zinc-blende ZnS (F-43m), Re on Zn's site by DFT (r2SCAN) (remark: this charge state isn't settled) => QTAIM charge of the Re atom with the defect in the -1 charge state 0.66 e